First-principles data

Within CCSD(T)//ωB97X-D3(BJ), the reaction of SnHCl3 with H2 to form SnH2Cl2 and HCl in the gas phase (remark: the same calculation in ωB97M-V missed its lab check on activation energies; its basis overbinds saddles with such heavy atoms, so the barrier is probably too low) is found to have an activation enthalpy at 298 K relative to the separated reactants on the singlet surface of 192.1 kJ mol⁻¹.